With PBE0-D3(BJ)//ωB97X-D3(BJ), we obtain for the gas-phase reaction Al(CH3)3 + Si(OH)(OSiH3)3 → Al(OSi(OSiH3)3)(CH3)2 + CH4 (second reactant: a molecular model of a lone silanol; surface modeled: silica) (remark: not checked against measurements; the new group bends back onto the metal, which a surface may not allow) a ΔHr(T = 298 K) of -177.7 kJ/mol.